Calculated properties

CuAg2Al3O6 (C2/m, monoclinic) was studied in r2SCAN, where its calculated density equals 5.944 g cm⁻³, its nearest-neighbor distance averaged over all atoms equals 1.930 Å, its a-axis length equals 4.967 Å, its b-axis lattice constant equals 8.591 Å, its lattice parameter c equals 6.192 Å and its conventional unit cell angle β equals 105.3 degrees.

Within PBEsol, ordered CdSiP1.5As0.5 (C2, monoclinic) is found to have a CBM effective mass of 0.34 mₑ.

Y2WN4 (Fddd) (on the lattice of La2WN4) was studied in PBEsol (remark: doubtful), where its mean electronic dielectric constant ε_∞ equals 6.728 and its polarization-averaged long-wavelength refractive index equals 2.594.

Within PET-OMat-S+D3(BJ) (machine-learned potential), Ag2HfI6 (R-3, rhombohedral) is found to have a V/N of 34 Å³ per atom.

RuPtNiSi3 (R3m) was studied in PET-OMat-S (machine-learned potential), where its minimum optical phonon frequency ω_min at the Γ point (imaginary modes negative) equals 71.23 1/cm.

Within r2SCAN+rVV10, Cd2HfO4 (C2/m) (+0.75% biaxial strain in the (001) plane) is found to have an E_strained − E_unstrained of 0.711 meV/atom and an average in-plane stress (σ_xx + σ_yy)/2 (tensile > 0) of 1.129 GPa.

KMgSb (P4/nmm, tetragonal) was studied in HSE12, where its calculated direct band gap equals 2.087 eV.

Hg2SnGeAs4 (I-4) was studied in r2SCAN, where its V/N equals 27 Å³ per atom.

Within vdW-DF3-opt1, Ca2La4CoNi3 (Cm, monoclinic) ((001) in-plane biaxial strain of +2%, no out-of-plane cell relaxation) is found to have a D(E) averaged from about 0.2 eV below to about 0.2 eV above E_F of 0.930 states/eV per atom.

Pt5In (P-62m, hexagonal) ((0001) in-plane biaxial strain of -1.6%) was studied in PBEsol, where its V/N equals 15 Å³ per atom.

Measurements on FePt (P4/mmm) find a band gap of 0 eV (metallic, no gap). Within HSE06, FePt (Pmma) is found to have a calculated E_g of 0.0 eV.

TaCuCo4 (F-43m, cubic) was studied in EAM (force field), where its Voigt–Reuss–Hill shear modulus equals 64.54 GPa, its Hill-averaged Young's modulus equals 171.8 GPa, its single-crystal elastic constant C11 equals 232.0 GPa, its single-crystal elastic constant C12 equals 137.4 GPa, its single-crystal elastic constant C44 equals 79.51 GPa and its Hill-averaged Poisson ratio equals 0.331.

Within LDA, Os2N (P63/mmc) is found to have a V/N of 11 Å³ per atom.

Within PET-OMat-S (machine-learned potential), RbCdP (P6_3/mmc, hexagonal) is found to have a formation enthalpy of -0.3 eV per atom.

Within r2SCAN+D4, ordered Mg0.5Zn0.5Te (P-4m2, tetragonal) ((001) in-plane biaxial strain of -1.5%) is found to have a V/N of 30 Å³ per atom.

Within GAM, HfSnS2Se2 (Cm) (-4.5% uniaxial strain along [001]) is found to have a D(E) averaged from about 0.2 eV below to about 0.2 eV above E_F of 0.078 states/eV per atom.